Computed values

Cu on Hf's site in monoclinic HfO2 (space group P21/c) (charge 0, spin 1/2, about C1 symmetry, nucleus: O with 3 Hf at 2.06 to 2.16 Å and 1 O at 2.35 Å, 2.35 Å from the atom with the most spin) was studied in PBEsol on HSE06 geometries (remark: a lower, rearranged state exists), where its isotropic part of the ¹⁷O hyperfine tensor equals -25.3 MHz, its anisotropic ¹⁷O hyperfine coupling constant b (A∥ = a + 2b) equals -37.2 MHz, its ¹⁷O quadrupole coupling constant equals -3.32 MHz and its Voronoi spin population of the atom equals 0.236 electrons.